{"formula": "PuNiC2", "sg": "Amm2", "xc": "DFT-PBEsol", "computed band gap Eg [eV]": 0.00}
{"formula": "LaScNiP₂(101̄0) surface", "sg": "P6₃mc", "case": "slab thickness = 10.4 Å", "xc": "r2SCAN+rVV10", "computed band gap Eg [eV]": 0.00}
{"formula": "AuAgSb(110) surface", "sg": "F4̄3m", "case": "slab thickness = 9.1 Å", "xc": "DFT-HSE06", "computed band gap Eg [eV]": 0.00}
{"formula": "HgZn4S2Te3", "sg": "R3m", "xc": "r2SCAN+rVV10", "computed band gap Eg [eV]": 0.00}